Computed values

bare Ru(0001) versus AlN(0001), with NH2 on three in four of the top Al atoms and NH3 on the rest, initial uptake of tris(acetylacetonato)ruthenium with no inhibitor, precursor at 10 Pa by transition-state theory on optB88-vdW//r2SCAN+rVV10 (no better than guessing on published processes) (remark: r2SCAN+rVV10 missed its lab check on sticking probabilities; first steps on ideal surfaces, not a film's selectivity; this approach missed its lab check on selectivity; uptake on AlN may be too high; uptake on Ru(0001) may be too high) → log10 uptake rate on Ru(0001) minus log10 uptake rate on AlN at 150 °C 9.2, log10 uptake rate on Ru(0001) minus log10 uptake rate on AlN at 250 °C 9.1, log10 uptake rate on Ru(0001) minus log10 uptake rate on AlN at 350 °C 9.0